Simulation summary

zinc-blende BP; DFT-LDA; Hill-averaged shear modulus GH 171.9 GPa; Young's modulus E in the Hill approximation 387.3 GPa; elastic constant C11 359.9 GPa; elastic constant C12 79.25 GPa; elastic constant C44 196.9 GPa; vs observed: shear modulus 136 GPa, Young's modulus 324 GPa, C11 315 GPa (cubic, single crystal, 298 K), C12 100 GPa (zincblende, 298 K, Brillouin scattering), C44 160 GPa (293 K)
InGa₂AlSb₄ (R3m, rhombohedral); MACE-MPA-0 (machine-learned potential); Hill-averaged shear modulus GH 22.71 GPa; Young's modulus E in the Hill approximation 58.65 GPa; elastic constant C11 82.77 GPa; elastic constant C12 30.64 GPa; elastic constant C13 25.88 GPa; elastic constant C33 90.87 GPa
WAlB3 (Cm); SevenNet-0 (machine-learned potential); Hill-averaged shear modulus GH 78.78 GPa; Young's modulus E in the Hill approximation 211.2 GPa
W₂VN₃ (Pmn2₁, orthorhombic); PET-OMat-S (machine-learned potential); Hill-averaged shear modulus GH 182.4 GPa; Young's modulus E in the Hill approximation 467.3 GPa
Cs₃AgO (P6₃/mmc, hexagonal); MACE-MPA-0+D3(BJ) (machine-learned potential); Hill-averaged shear modulus GH 9.10 GPa; Young's modulus E in the Hill approximation 21.79 GPa; elastic constant C11 22.98 GPa; elastic constant C12 6.73 GPa; elastic constant C13 4.00 GPa; elastic constant C33 33.35 GPa
BaFe2Te3 (Cmcm); PET-OMat-S (machine-learned potential); Hill-averaged shear modulus GH 10.14 GPa; Young's modulus E in the Hill approximation 27.00 GPa; Poisson's ratio (Hill) 0.331; longitudinal sound speed in the polycrystalline material 2.612 km/s; transverse wave speed cT in a polycrystalline solid 1.312 km/s; elastic Debye temperature θD 141.5 K
TaNbMoSi₆ (P2, monoclinic); PET-OMat-S (machine-learned potential); Hill-averaged shear modulus GH 132.7 GPa; Young's modulus E in the Hill approximation 321.8 GPa
Ge-IV; Tersoff (force field); Hill-averaged shear modulus GH 37.67 GPa; Young's modulus E in the Hill approximation 96.28 GPa; ΔE relative to the 2H diamond structure 262.9 meV per atom; Poisson's ratio (Hill) 0.278; empirical-model Hv 5.689 GPa; longitudinal sound speed in the polycrystalline material 4.615 km/s; vs observed: Ge (Fd-3m): shear modulus 54.5 GPa (isotropic aggregate from single-crystal data), Young's modulus 128 GPa, Poisson's ratio 0.279, longitudinal speed of sound 5.41 km/s; Ge (diamond, Fd-3m): Knoop hardness 800 kgf/mm² (298 K)
Sn2ZnS3 (P-3m1); PET-OMAD-S (machine-learned potential); Hill-averaged shear modulus GH 24.03 GPa; Young's modulus E in the Hill approximation 64.51 GPa; elastic constant C11 87.10 GPa; elastic constant C12 53.82 GPa; elastic constant C13 53.93 GPa; elastic constant C33 122.9 GPa
NiAg (R-3m, rhombohedral); EAM (force field); Hill-averaged shear modulus GH 37.02 GPa; Young's modulus E in the Hill approximation 101.2 GPa; elastic constant C11 189.7 GPa; elastic constant C12 100.7 GPa; elastic constant C13 90.71 GPa; elastic constant C33 200.2 GPa
ScPd₂In (Fm-3m, cubic), with the lattice vectors of ScAg₂In; PET-OMat-S (machine-learned potential); Hill-averaged shear modulus GH 22.44 GPa; Young's modulus E in the Hill approximation 61.12 GPa; elastic constant C11 89.11 GPa; elastic constant C12 66.12 GPa; elastic constant C44 35.04 GPa; Poisson's ratio (Hill) 0.362
Ga₄P₂AsSb (Amm2, orthorhombic), with the lattice vectors of In₄P₂AsSb; GFN1-xTB (tight binding); Hill-averaged shear modulus GH 23.96 GPa; Young's modulus E in the Hill approximation 55.58 GPa; Poisson's ratio (Hill) 0.160; longitudinal sound speed in the polycrystalline material 3.898 km/s; transverse wave speed cT in a polycrystalline solid 2.481 km/s; elastic Debye temperature θD 265.4 K
Sr2AlVO6 (P4/mmm); PET-OMat-S (machine-learned potential); Hill-averaged shear modulus GH 103.3 GPa; Young's modulus E in the Hill approximation 255.0 GPa; elastic constant C11 280.3 GPa; elastic constant C12 109.0 GPa; elastic constant C13 105.9 GPa; elastic constant C33 241.4 GPa
Na₈GaNbO₈ (C2/m, monoclinic); SevenNet-l3i5 (machine-learned potential); Hill-averaged shear modulus GH 13.79 GPa; Young's modulus E in the Hill approximation 37.25 GPa; Poisson's ratio (Hill) 0.350; longitudinal sound speed in the polycrystalline material 4.611 km/s; transverse wave speed cT in a polycrystalline solid 2.215 km/s; elastic Debye temperature θD 296.9 K
cubic CsCdCl₃ (Pm-3m, cubic); r2SCAN+rVV10; Hill-averaged shear modulus GH 18.42 GPa; Young's modulus E in the Hill approximation 47.72 GPa; elastic constant C11 70.69 GPa; elastic constant C12 22.93 GPa; elastic constant C44 15.47 GPa
Ge₇Si₅ (Cm, monoclinic); Tersoff (force field); Hill-averaged shear modulus GH 56.37 GPa; Young's modulus E in the Hill approximation 138.3 GPa; Poisson's ratio (Hill) 0.227; empirical-model Hv 8.511 GPa; longitudinal sound speed in the polycrystalline material 6.181 km/s; transverse wave speed cT in a polycrystalline solid 3.673 km/s
MnFeCo₃Ni₃ (R-3m, rhombohedral); SevenNet-0 (machine-learned potential); Hill-averaged shear modulus GH 46.53 GPa; Young's modulus E in the Hill approximation 124.6 GPa; elastic constant C11 213.7 GPa; elastic constant C12 107.0 GPa; elastic constant C13 80.74 GPa; elastic constant C33 196.9 GPa
VTaC₂ (P4/mmm, tetragonal); PET-OMat-S (machine-learned potential); Hill-averaged shear modulus GH 190.3 GPa; Young's modulus E in the Hill approximation 471.1 GPa; elastic constant C11 551.3 GPa; elastic constant C12 208.9 GPa; elastic constant C13 136.1 GPa; elastic constant C33 630.3 GPa
L12 SnNi₃ (Pm-3m, cubic); MACE-MPA-0 (machine-learned potential); Hill-averaged shear modulus GH 81.26 GPa; Young's modulus E in the Hill approximation 210.2 GPa; elastic constant C11 246.2 GPa; elastic constant C12 131.5 GPa; elastic constant C44 102.6 GPa; Poisson's ratio (Hill) 0.294
Mg₃Ag₂Te₄ (P-43m, cubic); PET-OMat-S (machine-learned potential); Hill-averaged shear modulus GH 7.39 GPa; Young's modulus E in the Hill approximation 20.83 GPa; elastic constant C11 44.92 GPa; elastic constant C12 34.42 GPa; elastic constant C44 9.30 GPa; Poisson's ratio (Hill) 0.408
Ga₂CS (P3m1, trigonal); PET-MAD-S 1.6 (machine-learned potential); Hill-averaged shear modulus GH 58.63 GPa; Young's modulus E in the Hill approximation 145.3 GPa; elastic constant C11 225.3 GPa; elastic constant C12 62.94 GPa; elastic constant C13 31.10 GPa; elastic constant C33 155.8 GPa
Sr₃Hf₃Al₁₆ (C2/m, monoclinic); PET-OMAD-S (machine-learned potential); Hill-averaged shear modulus GH 37.73 GPa; Young's modulus E in the Hill approximation 95.10 GPa; Poisson's ratio (Hill) 0.260; longitudinal sound speed in the polycrystalline material 5.024 km/s; transverse wave speed cT in a polycrystalline solid 2.860 km/s; elastic Debye temperature θD 347.9 K
CoNiAl (P3m1); PET-OMat-S (machine-learned potential); Hill-averaged shear modulus GH 71.17 GPa; Young's modulus E in the Hill approximation 184.4 GPa; elastic constant C11 255.2 GPa; elastic constant C12 108.4 GPa; elastic constant C13 76.13 GPa; elastic constant C33 322.5 GPa
BaTiO₃ (Pm-3m, cubic), with the lattice vectors of BaTaO₃; GGA-PBEsol; Hill-averaged shear modulus GH 92.31 GPa; Young's modulus E in the Hill approximation 222.6 GPa; elastic constant C11 222.2 GPa; elastic constant C12 77.89 GPa; elastic constant C44 108.8 GPa; vs observed: unstrained BaTiO3 (cubic, Pm-3m): Young's modulus 120 GPa (ceramic, above Tc), C11 214 GPa, C12 140 GPa, C44 108 GPa (single crystal, paraelectric phase); unstrained BaTiO3 (tetragonal, P4mm): shear modulus 67 GPa (polycrystal, 293 K)
Fe3CoB4 (Pm); PET-OMat-S (machine-learned potential); Hill-averaged shear modulus GH 143.9 GPa; Young's modulus E in the Hill approximation 365.0 GPa
Zn₄SeO₇ (F-43m, cubic); DFT-LDA; Hill-averaged shear modulus GH 30.49 GPa; Young's modulus E in the Hill approximation 85.53 GPa; elastic constant C11 162.2 GPa; elastic constant C12 138.3 GPa; elastic constant C44 55.98 GPa; Poisson's ratio (Hill) 0.403
La₂YAl₃O₉ (P-3m1, trigonal); SevenNet-l3i5 (machine-learned potential); Hill-averaged shear modulus GH 96.91 GPa; Young's modulus E in the Hill approximation 249.9 GPa; elastic constant C11 368.2 GPa; elastic constant C12 122.4 GPa; elastic constant C13 103.8 GPa; elastic constant C33 382.9 GPa
NbAs (I4₁md, tetragonal); optB88-vdW; Hill-averaged shear modulus GH 84.35 GPa; Young's modulus E in the Hill approximation 216.6 GPa; elastic constant C11 269.9 GPa; elastic constant C12 136.1 GPa; elastic constant C13 116.5 GPa; elastic constant C33 231.7 GPa
TiNbCo₃Al₃ (P-4m2, tetragonal); PET-OMat-S (machine-learned potential); Hill-averaged shear modulus GH 55.63 GPa; Young's modulus E in the Hill approximation 148.2 GPa; elastic constant C11 185.3 GPa; elastic constant C12 143.0 GPa; elastic constant C13 115.8 GPa; elastic constant C33 201.4 GPa
wurtzite CdTe; r²SCAN; Hill-averaged shear modulus GH 13.59 GPa; Young's modulus E in the Hill approximation 36.65 GPa; elastic constant C11 59.14 GPa; elastic constant C12 33.17 GPa; elastic constant C13 27.01 GPa; vs observed: CdTe (F-43m): shear modulus 13.9 GPa (polycrystal), Young's modulus 36.5 GPa (polycrystal, 298 K, hot-pressed Irtran)
ferroelectric LiNbO₃; WC; Hill-averaged shear modulus GH 66.39 GPa; Young's modulus E in the Hill approximation 167.0 GPa; elastic constant C11 201.6 GPa; elastic constant C12 58.60 GPa; elastic constant C13 72.08 GPa; elastic constant C33 230.3 GPa; vs observed: shear modulus 66.2 GPa (trigonal, single crystal, 293 K, Hill average of single-crystal constants, adiabatic, resonance), Young's modulus 170 GPa, C11 203 GPa (single crystal, constant field), C12 53 GPa (trigonal, single crystal, 298 K), C13 75 GPa (single crystal), C33 251.7 GPa (trigonal, single crystal, 293 K, ultrasonic)
CdCoF4 (Cmmm); PET-OMat-S (machine-learned potential); Hill-averaged shear modulus GH 27.04 GPa; Young's modulus E in the Hill approximation 73.48 GPa; Poisson's ratio (Hill) 0.358; longitudinal sound speed in the polycrystalline material 5.011 km/s; transverse wave speed cT in a polycrystalline solid 2.354 km/s; elastic Debye temperature θD 327.1 K